Calculated properties

wurtzite AlN (space group P63mc), vacancy of N, charge -2, spin 1/2, about Cs symmetry, nucleus: Al with 3 N at 1.93 to 1.96 Å, 2.74 Å from the atom with the most spin by DFT-HSE06 (remark: rough, as it's sensitive to the k-mesh; the isotropic part lacks core polarization) => smallest-magnitude principal value of the ²⁷Al hyperfine tensor 24.0 MHz, principal ²⁷Al hyperfine coupling of second-largest magnitude 35.5 MHz, aluminum-27 A-tensor principal value with the largest magnitude 40.9 MHz
sapphire (aluminum(III) oxide), C–vacancy defect pair (C_Al–V_O), charge 0, spin 1/2, about C1 symmetry, nucleus: Al with 6 O at 1.81 to 2.03 Å, 2.4 Å from the atom with the most spin by DFT-HSE06 (remark: this charge is never the stable one; the isotropic part lacks core polarization) => smallest-magnitude principal value of the ²⁷Al hyperfine tensor 17.8 MHz, principal ²⁷Al hyperfine coupling of second-largest magnitude 18.1 MHz, aluminum-27 A-tensor principal value with the largest magnitude 21.5 MHz